Calculated properties

Within r2SCAN and r2SCAN+rVV10, ZnCdTe₂ (space group No. 156) is found to have a wavenumber of the highest-lying longitudinal polar phonon of 196 cm⁻¹.